Calculated properties

Cu_Ni at the (101) twin boundary of MnP-type NiSi, replacing the most tightly squeezed nickel atom, one solute atom for every 1.01 nm² by DFT-r2SCAN (remark: not checked against measurements) -> bulk-to-segregation-site energy difference for the solute, substitutional in bulk NiSi as reference (negative = exothermic segregation) -0.12 eV